Computed values

HSE06-D3(BJ)//r²SCAN+rVV10 run on methylated amorphous SiO2 (a model of SiOCH), with 2.8 Si-CH3 and 1.4 OH per nm², reaction O-H* + Ru(acac)2(CO)2 → O-Ru(acac)(CO)2* + Hacac (Ru(acac)2(CO)2 = bis(acetylacetonato)dicarbonylruthenium) at a full inhibitor layer of bis(dimethylamino)dimethylsilane (bound by SiMe2(NMe2)2 + H* → SiC4H12N* + C2H7N; 0.7 per nm²), 1.45 nm² cell (remark: not checked against measurements; from a constrained structure, not a true saddle; one patch of a glass that a learned potential made; the slab may have a lower form) finished: apparent activation energy relative to the separated reactants = 0.56 eV, ETS − EIS, with the adsorbed state as initial state (IS) = 1.45 eV, transition-state energy difference between the inhibited and uninhibited surfaces (inhibited − uninhibited, each at its best site) = 0.49 eV